DFT results

Within HSE06, ordered Sr1.25Ca0.75Ni (P1) is found to have a density of states N(E) averaged over approximately EF ± 0.4 eV of 0.629 states/eV per atom.
NaBeSb (P4/nmm) was studied in WC, where its calculated energy band gap equals 0.60 eV.